DFT results

Compound	Symmetry	Theory	ΔHf [eV per atom]	experimental value
cubic Na2O (sodium oxide)	Fm-3m, #225	r2SCANh	-1.35	formation enthalpy = -99.4 kcal/mol (anti-fluorite, 298 K)
hexagonal intermetallic ScCu3Ga2	P63/mmc, #194	r2SCAN meta-GGA	-0.32	-
tetragonal CeCo4B4 (cerium cobalt boride)	P42/nmc, #137	r2SCAN meta-GGA	-0.39	-
monoclinic Th2NiSi2 (thorium nickel silicide)	C2/m, #12	r2SCAN meta-GGA	-0.74	-
tetragonal intermetallic TaPt8	I4/mmm, #139	r2SCAN meta-GGA	-0.45	-
orthorhombic Sr4CaCl10 (strontium calcium chloride)	Immm, #71	r2SCAN+rVV10	-2.89	-
Sc2(SeO3)(SeO4)(TeO3)	P21/c	r2SCAN+rVV10	-1.94	-
monoclinic Ba8As5H	C2, #5	r2SCAN meta-GGA	-1.26	-
cubic Ti3AlC4 (titanium aluminum carbide)	Pm-3m, #221	r2SCAN meta-GGA	-0.55	-
α-B	R-3m, #166	r2SCAN+rVV10	0.00	B (amorphous): formation enthalpy = 0.9 kcal/mol, or 0.039 eV/atom (298.15 K, relative to beta crystalline boron)
Y3ZnIn2	P4/mmm	r2SCAN meta-GGA	-0.55	-
rhombohedral AgCrSe2 (silver chromium selenide)	R3m, #160	r2SCAN meta-GGA	-0.58	-
tetragonal MgCdSe2 (magnesium cadmium selenide)	P-4m2, #115	r2SCAN+rVV10	-1.09	-
σ-AlTa2	P42/mnm, #136	r2SCAN meta-GGA	-0.30	formation enthalpy = -34.2 kJ/mol, or -0.118 eV/atom (298 K, Knudsen effusion mass spectrometry)
rhombohedral Al6Na8Si6O25	R3, #146	HSE06 hybrid DFT	-2.74	-
V3AlC2	P63/mmc	r2SCAN meta-GGA	-0.61	-
tetragonal In3CuP2S2	P-4m2, #115	r2SCAN+rVV10	-0.48	-
tetragonal Gd4SnSe3 (gadolinium tin selenide)	I4/mmm, #139	HSE06 hybrid DFT	-1.69	-
orthorhombic SrDy2O4 (strontium dysprosium oxide)	Pnma, #62	r2SCAN meta-GGA	-3.65	-
cubic CaPbF6 (calcium lead fluoride)	Fm-3m, #225	r2SCAN meta-GGA	-2.90	-
monoclinic LuV2O6 (lutetium vanadium oxide)	C2/m, #12	HSE06 hybrid DFT	-2.84	-
hexagonal intermetallic MgAuGa	P-62m, #189	r2SCAN meta-GGA	-0.45	-
orthorhombic intermetallic ScZnAl	Immm, #71	r2SCAN meta-GGA	-0.47	-
Ni3FeS4	C2/m	r2SCAN meta-GGA	-0.47	-